Calculated properties

cubic Y2O3(110) grown on cubic BP(110) by r²SCAN+rVV10 => work of separation 1.04 J/m², shortest distance across 1.44 Å, interface dipole -2.46 eV
orthorhombic GeSe(001) grown on tetragonal Ga2AsP(100) [zincblende (110)] by r²SCAN+rVV10 => work of separation 0.62 J/m², shortest distance across 2.43 Å, interface dipole -0.49 eV
Pd(111) on SrO(001) (rock salt structure) by r²SCAN+rVV10 (remark: this method failed a lab check: a work of adhesion's change between two substrates) => work of separation 1.13 J/m², work of adhesion (at most twice the metal's surface energy) 1.13 J/m², contact angle 114 degrees
orthorhombic ScAlN2(110) [wurtzite (10-10)] grown on cubic ZnTe(110) by r²SCAN+rVV10 => work of separation 0.94 J/m², shortest distance across 1.95 Å, interface dipole -1.83 eV
cubic Ni(111) grown on cubic Mo(111) by r²SCAN+rVV10 => work of separation 4.71 J/m², shortest distance across 2.53 Å, contact potential 0.74 eV
CuPd(110) on TiC(001) (rock salt structure) by r²SCAN+rVV10 => work of separation 2.73 J/m², work of adhesion (at most twice the metal's surface energy) 2.73 J/m², contact angle 66 degrees, spacing 2.06 Å
monoclinic MgV2O6(001) grown on trigonal HfSe2(0001) by r²SCAN+rVV10 => work of separation 0.28 J/m², shortest distance across 3.08 Å, interface dipole 0.32 eV
cubic BN(100) grown on orthorhombic LaBO3(101) by r²SCAN+rVV10 => work of separation 1.65 J/m², shortest distance across 1.43 Å, interface dipole 1.72 eV
R-3m CaCN2(11-20) on R-3m YOF(0001) by r²SCAN+rVV10 => work of separation 0.58 J/m², shortest distance across 2.24 Å, interface dipole -0.50 eV
cubic RuAl(100) grown on cubic CrN(100) by r²SCAN+rVV10 (remark: this method failed a lab check: work of separation) => work of separation 4.57 J/m²
tetragonal Ti3Ge(101) grown on hexagonal K3P(10-10) by r²SCAN+rVV10 (remark: this method failed a lab check: work of separation) => work of separation 1.34 J/m²
orthorhombic BaPd(010) grown on cubic LaAlO3(110) by r²SCAN+rVV10 (remark: this method failed a lab check: work of separation) => work of separation 0.67 J/m²
tetragonal WSi2(001) grown on tetragonal Sr3Ti2O7(001) by r²SCAN+rVV10 (remark: this method failed a lab check: work of separation) => work of separation 1.36 J/m²
NaCl(001)–Ni(001) interface by r²SCAN+rVV10 (remark: this method failed a lab check: a work of adhesion's change between two substrates) => work of separation 0.54 J/m², work of adhesion (at most twice the metal's surface energy) 0.54 J/m², contact angle 145 degrees
cubic NbN(100) grown on tetragonal Si3Ge(112) [diamond structure (110)] by r²SCAN+rVV10 (remark: this method failed a lab check: work of separation) => work of separation 1.90 J/m²
tetragonal Ba3SiO5(110) grown on tetragonal InGaSb2(100) [zincblende (110)] by r²SCAN+rVV10 => work of separation 0.78 J/m², shortest distance across 1.99 Å, interface dipole -2.48 eV